r2SCAN meta-GGA gives Pd at the Σ19 (116)[1$\bar{1}$0] symmetric tilt grain boundary in bcc Mo (lowest-energy site, one solute atom per 0.61 nm²) a d$_{min}$(Pd-Mo) at the Pd solute of 2.45 Å, a Q$_{Bader}$(Pd solute) of -0.92 e and a Voronoi volume of the Pd solute of 16.2 Å³.